Rb3In2I5 (space group C2/m)
functional: r²SCAN+rVV10
first-neighbor distance r(In–I): 3.49 Å
first-neighbor distance r(Rb–I): 3.58 Å